DFT results

| Compound | Space group | System | Method | Remark | Result |
|---|---|---|---|---|---|
| Ba-substituted polar orthorhombic Hf<sub>0.5</sub>Zr<sub>0.5</sub>O<sub>2</sub> with Ba on 3.12% of cation sites and 1.56% of the O sites vacant to compensate it | - | (111) thin film under +1% epitaxial strain, equal biaxial, one Zr<sub>16</sub>Hf<sub>15</sub>BaO<sub>63</sub> SQS supercell, single-domain, Cartesian 1 along the longest lattice vector of the polar cell, 3 along +P with fluorite as the zero of polarization | LDA | not checked against measurements | piezoelectric constant e33 -1.50 C/m²; piezoelectric constant e31 -1.36 C/m²; piezoelectric constant e32 -1.65 C/m²; piezoelectric constant e15 -0.22 C/m²; piezoelectric constant e24 0.66 C/m² |
| gas-phase dissociation TiCl(OMe)2 → TiCl(OMe) + OCH3 | - | - | ωB97M-V//ωB97X-D3(BJ) | not checked against measurements | bond dissociation energy at 0 K 4.50 eV |
| hydroxylated m-HfO<sub>2</sub>(-111) with terminal and bridging OH coverages of 2.3 and 2.3 nm⁻² | - | surface Hf atom (bonded to 7 O, and to Cl of the adsorbate; 2.0 Å below the adsorbate-free surface's top heavy atom) beside intact adsorbed Si2Cl6, coverage 0.76 × 10¹⁴ cm⁻² | HSE06 ΔSCF on r²SCAN+rVV10 geometries | its lab check passed, but had no case like this; partly dissociated, with a bond stretched by over 18%; its calibration, in a metal, may not carry over; at best metastable, as a reacted form is lower; less sure for a transition metal in a compound | core-level Hf 4f7/2 binding energy (from the vacuum level of the adsorbate-free surface, calibrated to one measured line) 21.56 eV |
| reaction 3/2 [RhCl3]2(g) + 17/2 SiH3N(CH3)2(g) → Rh3Si4(s) + 17/2 HN(CH3)2(g) + 9/2 SiCl2(g) + 17/2 H2(g) | - | - | r²SCAN+rVV10//rev-vdW-DF2 | this method missed its lab check, putting depositions too far uphill | electronic reaction energy -8.19 eV; reaction free energy with each gas at 1 bar (200 °C) -14.75 eV; reaction free energy with each gas at 1 bar (300 °C) -16.10 eV; reaction free energy with each gas at 1 bar (400 °C) -17.45 eV |
| a-InGaZnO (In:Ga:Zn = 5:1:3) | - | O atom (bonded to 3 In and 1 Zn at 2.08 to 2.15 Å), non-defective cell, melt-quench realization 4 | r²SCAN with semicore states | such values missed their lab check; a learned potential made the glass | quadrupole coupling C_Q of ¹⁷O 1.70 MHz |
| gaseous Ru(NHSi(NH2)3)(dmpd) | - | dmpd: 2,4-dimethylpentadienyl | ωB97X-D3(BJ) | - | dipole moment 2.82 D |
| zinc-blende SiC | - | diffusion of interstitial As, path: the lowest for long-range travel, charge +1 | PBEsol | a change of spin could lower the barrier; a rival form or path lies close; not checked against measurements | lowest principal value of the saddle's elastic dipole less the ground state's orientation average (positive if it expands the crystal) -19.0 eV; middle principal value of the saddle's elastic dipole less the ground state's orientation average (positive if it expands the crystal) -14.1 eV; highest principal value of the saddle's elastic dipole less the ground state's orientation average (positive if it expands the crystal) 8.5 eV |
| gas-phase reaction InH2(NMe2) → InH(NMe2) + H | - | - | PBE0-D3(BJ) | - | In-H distance to the leaving ligand in the reactant 1.713 Å; total Wiberg-Mayer bond order to the leaving ligand 0.93; relaxed force constant of the bond that breaks 195 N/m; Bader charge on the leaving ligand in the reactant -0.35 e; electronic dissociation energy to unrelaxed fragments 305 kJ/mol |
| gaseous ZrMeCl⁻ | - | doublet, anion of: chloro(methyl)zirconium | B2GP-PLYP-D3(BJ)//ωB97X-D3(BJ) | spin-contaminated | electronic energy of the quartet relative to the doublet 0.35 eV |
| low-density non-crystalline InGaZnO<sub>4</sub> (mass density 5.24 g/cm³) | - | O atom (bonded to 2 In and 1 Ga; to 3 In without the defect; 3.65 Å from the defect) at interstitial H (charge -1; as a hydroxyl; nearest metals Zn at 2.5 Å, In at 2.5 Å, In at 2.6 Å, Zn at 2.6 Å and In at 3.6 Å) | r²SCAN | such values missed their lab check; a learned potential made the glass; metals trap two of the electrons, and in HSE06 such forms are almost never as stable as charge +1; includes a lasting rearrangement of the glass; the sign means little, as η is near 1 | quadrupole coupling C_Q of ¹⁷O 4.22 MHz; field-gradient asymmetry η 0.94 |
| tungsten incorporated at one Al lattice site 1.1 Å beneath the Al<sub>3</sub>Ti(110) surface (Al-terminated) | - | - | RPBE on rescaled rev-vdW-DF2 geometries | the same calculation in rev-vdW-DF2 missed its lab check on pure metals | substitution energy (W taken from solid W, Al returned to solid Al) 0.90 eV; segregation energy (from the like site 4.0 Å deep, negative if this site is favored) -0.18 eV |
| MoP | P-6m2, #187 | - | RPBE on rescaled r²SCAN geometries | not checked against measurements | bulk ballistic conductance per area at 300 K (along [1-100]) 0.597 ×10¹⁵ S/m² |
| Ta | Im-3m, #229 | pulled along [111] under a steady isostatic pressure of 8 GPa, otherwise free to deform, stress and strain zeroed after pressurization | r²SCAN | past the first instability in r2SCAN | shortest Ta-Ta distance (among the unstrained crystal's neighbours, at the highest stress) 2.75 Å; longest Ta-Ta distance (among the unstrained crystal's neighbours, at the highest stress) 3.88 Å |
| wz-AlN with a cation-site Sc concentration of 25% | - | biaxially strained (0%) (0001) film, single Al<sub>36</sub>Sc<sub>12</sub>N<sub>48</sub> SQS, coherent polarization reversal through the layered hexagonal phase | HSE06 on r²SCAN+rVV10 geometries | - | calculated band gap (at the transition state) 2.80 eV |
| amorphous SiO<sub>2</sub> surface with OH at an areal density of 4.1 nm⁻² | - | C atom (in C2H5; bonded to 3 H and C) of reacted AlEt3 (split into C4H10Al (on O) and C2H5 (on Si)), coverage 0.69 × 10¹⁴ cm⁻² | HSE06 ΔSCF on r²SCAN+rVV10 geometries | its lab check passed, but had no case like this; one small patch, and a learned potential made the glass; the surface is metastable, as it has a lower form; other products may be lower | core-level C 1s binding energy (from the vacuum level of the adsorbate-free surface, calibrated to one measured line) 289.80 eV |
| a shorted capacitor of polar (Pca21) Hf0.5Zr0.5O2 (001) between W(110) electrodes | - | 8 cation planes thick, ordered alloy, bcc W strained to fit the film, abrupt single-domain model, polarization counted from cubic fluorite, with 1/6 O added for each outermost cation at its top interface, polarized toward the top interface | HSE06 band edges on the r²SCAN+rVV10 line-up | this method missed its lab check | electron barrier (interface that the polarization points away from) 2.04 eV; electron barrier (interface that the polarization points toward) 2.30 eV; hole barrier (interface that the polarization points away from) 3.73 eV; hole barrier (interface that the polarization points toward) 3.47 eV |
| reaction in which water breaks the Si-Cl bond of aqueous SiH<sub>3</sub>-Cl | - | +3 explicit H2O, pure H2O, associative | ωB97M-V/C-PCM//B3LYP-D4 | this method missed its lab check | Gibbs energy barrier at 25 °C (largest rise from the reactants or any minimum reached first) 24.2 kJ/mol; log10 of the Eyring rate per bond in s⁻¹ (25 °C, in pure water) 8.6 |
| O vacancy near the monoclinic-HfO<sub>2</sub>(001)/amorphous-SiO<sub>2</sub> interface | - | 3.5 Å into the monoclinic HfO2 from interface 2, at a site bonded to 3 Hf, Fermi level at the VBM of monoclinic HfO2, against O2 molecules | r²SCAN | one site in one model; not checked against measurements | formation energy (charge 0) 6.75 eV; formation energy (charge -1) 11.27 eV; formation energy (charge -2) 15.89 eV |
| Pt<sub>4</sub>La<sub>3</sub> | R-3, #148 | geometry optimized at the r²SCAN level | PBEsol + Boltzmann transport with a constant mean free path | not checked against measurements | transverse orbital magnetoresistance Δρ/ρ (averaged over three axes, with field times mean free path at 100 T nm) 3.3 %; transverse orbital magnetoresistance Δρ/ρ (averaged over three axes, with field times mean free path at 1000 T nm) 83 %; longitudinal orbital magnetoresistance Δρ/ρ (averaged over three axes, with field times mean free path at 100 T nm) 1.8 %; longitudinal orbital magnetoresistance Δρ/ρ (averaged over three axes, with field times mean free path at 1000 T nm) 35 % |
| gas-phase dissociative ionization e⁻ + GaCl2(NEt2) → GaCl(NEt2) + Cl⁺ + 2 e⁻ | - | - | B2GP-PLYP-D3(BJ)//ωB97X-D3(BJ) | not checked against measurements | thermochemical threshold energy at 0 K 17.22 eV |
| gaseous SiHEt | - | name: ethylhydridosilicon | binary-encounter-Bethe (BEB) theory on Hartree-Fock orbitals with an ωB97M-V threshold | not checked against measurements | electron-impact ionization rate coefficient (Maxwellian electrons, kT = 2 eV) 5.6e-16 m³/s; electron-impact ionization rate coefficient (Maxwellian electrons, kT = 3 eV) 3.4e-15 m³/s; electron-impact ionization rate coefficient (Maxwellian electrons, kT = 5 eV) 1.8e-14 m³/s; electron-impact ionization rate coefficient (Maxwellian electrons, kT = 10 eV) 7.9e-14 m³/s |
| gaseous AsBr2 | - | name: arsenic dibromide | ωB97M-V//ωB97X-D3(BJ) | a ground state's spin is unsure | As 4p share of the extra electron's orbital in the relaxed anion 85 %; Br 4p share of the extra electron's orbital in the relaxed anion 14 %; root-mean-square radius of the extra electron's orbital in the relaxed anion 1.8 Å |
| slab model of the orthorhombic Pca21 Hf<sub>0.5</sub>Zr<sub>0.5</sub>O<sub>2</sub> (111) surface (free-standing, 5 cation layers) | - | polar axis along c, alternating Hf/Zr layers, 3 OH⁻ added to the positive face and 3 H⁺ to the negative face per 1×2 cell (91 Å²) | r²SCAN+rVV10 | not checked against measurements | effective coordination number in cation layer 1 (counted from the polarization's positive face) 5.8; effective coordination number in cation layer 2 (counted from the polarization's positive face) 6.9; effective coordination number in cation layer 3 (counted from the polarization's positive face) 6.7; effective coordination number in cation layer 4 (counted from the polarization's positive face) 6.7; effective coordination number in cation layer 5 (counted from the polarization's positive face) 5.9 |
| gaseous LaCl2(OMe)⁻ | - | doublet, anion of: dichloro(methoxo)lanthanum | ωB97X-D3(BJ) | - | zero-point energy 1.143 eV; lowest harmonic wavenumber 18 cm-1; highest harmonic wavenumber 3015 cm-1 |